crystal	symmetry	functional	remark	result
Sr4Bi2O	#139	r2SCAN+rVV10	-	electron mass (in the ab plane) 0.19 m_e; electron mass (along c) 0.90 m_e
Pb2US4Br	C2/m	r2SCAN+rVV10	-	electron density of states mass 9.3 m_e; effective density of conduction states at 300 K 7.1e+20 per cm³; distance to the next conduction band of its spin 0.05 eV; hole mass 15 m_e; hole density of states mass 4.8 m_e; effective density of valence states at 300 K 2.6e+20 per cm³
CsCl-type NdCd	-	r2SCAN	4f moments left out	log moment slope with log volume 0.41; hydrostatic bulk modulus 52.1 GPa
CeInOS2	#129	r2SCAN	-	theoretical band gap 0.00 eV